Simulation summary

| crystal | symmetry | system | theory | remark | result |
|---|---|---|---|---|---|
| Ba2IrRhBi2F2 | P-4m2 | - | PET-MAD-S 1.6 (machine-learned potential) | - | modulus of rigidity (Hill average) 22.23 GPa; Hill-averaged Young's modulus 58.64 GPa; C$_{11}$ 95.15 GPa; C$_{12}$ 31.18 GPa; C$_{13}$ 47.60 GPa; C$_{33}$ 54.91 GPa |
| PbSi5Ge6 | C222 | - | PET-OMat-S (machine-learned potential) | - | modulus of rigidity (Hill average) 42.47 GPa; Hill-averaged Young's modulus 103.9 GPa; isotropic Poisson ratio (VRH) 0.223; polycrystalline P-wave velocity 5.075 km/s; polycrystalline shear wave velocity 3.030 km/s; elastic Debye temperature θ$_{D}$ 348.9 K |
| Zn4S2SeTe | Ama2 | - | PET-OMAD-S (machine-learned potential) | - | modulus of rigidity (Hill average) 27.84 GPa; Hill-averaged Young's modulus 72.81 GPa; highest Gamma-point phonon wavenumber of the calculated cell 311.6 1/cm; ΔE vs. I-42m order 11.02 meV atom⁻¹; isotropic Poisson ratio (VRH) 0.308; polycrystalline P-wave velocity 4.476 km/s |
| NaBiTi2O6 | P4mm | - | DFT (PBEsol) | doubtful: it relaxed to a cell whose proportions differ from the given one's by over 8% | modulus of rigidity (Hill average) 31.81 GPa; Hill-averaged Young's modulus 83.27 GPa; ΔE relative to C2/c -44.80 meV atom⁻¹; isotropic Poisson ratio (VRH) 0.309; polycrystalline P-wave velocity 4.482 km/s |
| monoclinic AgGe$_{2}$Te$_{3}$ | C2/c | - | MACE-MPA-0 (machine-learned potential) | - | modulus of rigidity (Hill average) 20.88 GPa; Hill-averaged Young's modulus 54.21 GPa; highest Gamma-point phonon wavenumber of the calculated cell 147.6 1/cm; ΔE vs. Immm order -0.558 meV atom⁻¹; isotropic Poisson ratio (VRH) 0.298; polycrystalline P-wave velocity 3.302 km/s |
| hexagonal Mg$_{2}$CaBN$_{3}$ | P6$_{3}$/mmc | - | PET-OMAD-S (machine-learned potential) | - | modulus of rigidity (Hill average) 22.54 GPa; Hill-averaged Young's modulus 62.19 GPa; C$_{11}$ 116.7 GPa; C$_{12}$ 85.47 GPa; C$_{13}$ 35.01 GPa; C$_{33}$ 241.7 GPa |
| cubic KBaAs | F-43m | on the lattice of KBaSb | PET-MAD-S 1.6+D3(BJ) (machine-learned potential) | - | modulus of rigidity (Hill average) 8.90 GPa; Hill-averaged Young's modulus 21.75 GPa; C$_{11}$ 36.00 GPa; C$_{12}$ 1.52 GPa; C$_{44}$ 5.53 GPa; isotropic Poisson ratio (VRH) 0.222 |
| trigonal PdAu$_{3}$Sn$_{6}$ | P3m1 | - | SevenNet-0 (machine-learned potential) | - | modulus of rigidity (Hill average) 8.60 GPa; Hill-averaged Young's modulus 24.68 GPa; C$_{11}$ 70.84 GPa; C$_{12}$ 56.02 GPa; C$_{13}$ 61.24 GPa; C$_{33}$ 81.42 GPa |